Computed values

amorphous ternary oxide containing gallium and zinc in a mole ratio of 5 to 1, O atom (bonded to 2 Ga; to 3 Ga without the defect; 2.42 Å from the defect) at an O vacancy (charge +2; the missing O was bonded to 3 Ga; nearest metals Ga at 1.9 Å, Ga at 2.8 Å, Ga at 2.9 Å, Ga at 3.1 Å and Ga at 3.6 Å) | HSE06 on r2SCAN geometries (remark: such values missed their lab check; a learned potential made the glass; includes a lasting rearrangement of the glass) | oxygen-17 quadrupolar coupling C_Q: 5.84 MHz
amorphous In-Ga-Zn oxide (In:Ga:Zn = 1:1:2), O atom (bonded to 3 Zn at 1.83 to 1.91 Å), defect-free, quenched sample 7 | LAK on r2SCAN geometries (remark: such values missed their lab check; a learned potential made the glass) | oxygen-17 quadrupolar coupling C_Q: 3.79 MHz
am-In$_2$O$_3$, O atom (bonded to 4 In; 3.31 Å from the defect) at an O vacancy with one H 2.1 Å away (charge -1; as H on metal; the missing O was bonded to 3 In; the metals nearest to the vacant site are In at 1.6 Å, In at 1.8 Å, In at 2.1 Å, In at 3.6 Å and In at 3.8 Å) | HSE06 on r2SCAN geometries (remark: such values missed their lab check; a learned potential made the glass; it may ionize in a larger cell; metals trap two of the electrons, and in HSE06 such forms are almost never as stable as charge +1) | oxygen-17 quadrupolar coupling C_Q: -1.95 MHz
amorphous ternary oxide containing indium and gallium in a mole ratio of 1 to 5, O atom (bonded to 1 In and 2 Ga; 2.94 Å from the defect) at interstitial H (charge +1; as a hydroxyl; nearest metals Ga at 2.3 Å, Ga at 2.5 Å, In at 2.8 Å, Ga at 2.8 Å and In at 3.3 Å) | r2SCAN (remark: such values missed their lab check; a learned potential made the glass; includes a lasting rearrangement of the glass) | oxygen-17 quadrupolar coupling C_Q: 5.41 MHz | asymmetry parameter of the nuclear quadrupole interaction: 0.46
In-Ga-Zn oxide (amorphous, 1:4:1 metal atomic ratio), O atom (bonded to 1 In and 2 Ga at 1.83 to 2.09 Å), quenched sample no. 5, free of defects | r2SCAN with semicore states (remark: such values missed their lab check; a learned potential made the glass) | oxygen-17 quadrupolar coupling C_Q: 5.72 MHz
amorphous ternary oxide containing indium and gallium in a mole ratio of 1 to 2, O atom (bonded to 1 In and 2 Ga at 1.81 to 2.06 Å), quenched sample no. 7, free of defects | r2SCAN with semicore states (remark: such values missed their lab check; a learned potential made the glass) | oxygen-17 quadrupolar coupling C_Q: 5.39 MHz
In-Ga-Zn oxide (amorphous, 1:3:6 metal atomic ratio), O atom (bonded to 1 In, 1 Ga and 2 Zn; 2.84 Å from the defect) at an O vacancy (charge 0; the missing O was bonded to 1 In, 1 Ga and 2 Zn; nearest metals Zn at 1.6 Å, Zn at 1.7 Å, In at 2.2 Å, Ga at 2.4 Å and Zn at 2.8 Å) | r2SCAN (remark: such values missed their lab check; a learned potential made the glass; the sign means little, as η is near 1) | oxygen-17 quadrupolar coupling C_Q: -4.94 MHz | asymmetry parameter of the nuclear quadrupole interaction: 1
amorphous ternary oxide containing indium and zinc in a mole ratio of 2 to 1, O atom (bonded to 3 In and 1 Zn; 3.56 Å from the defect) at an O vacancy (charge +2; the missing O was bonded to 4 In; nearest metals In at 2.4 Å, In at 2.4 Å, In at 2.7 Å, In at 2.9 Å and Zn at 3.6 Å) | HSE06 on r2SCAN geometries (remark: such values missed their lab check; a learned potential made the glass) | oxygen-17 quadrupolar coupling C_Q: 3.23 MHz